Computed values

Task: estimate the r2SCAN-L result for a sheet of RhNi3Se8 (P-3m1) (1 layer) (remark: doubtful: it includes the strain energy of another functional's geometry).
Answer: formation enthalpy -0.3 eV per atom

Task: estimate the PET-OMat-S (machine-learned potential) result for Pd3Ni7 (P-6m2).
Answer: formation enthalpy 0.1 eV per atom